Simulation summary

[rev-vdW-DF2] Ti(HN(CH3)2)(N(CH3)2)(NH2) adsorbed on N/Ti-terminated TiN(100): shortest bond from adsorbate Ti to surface N = 1.92 Å, shortest bond from adsorbate Ti to surface Ti = 2.77 Å, shortest bond from adsorbate N to surface Ti = 2.23 Å, longest Ti-N bond length within the adsorbate = 2.29 Å, longest C-N bond length within the adsorbate = 1.48 Å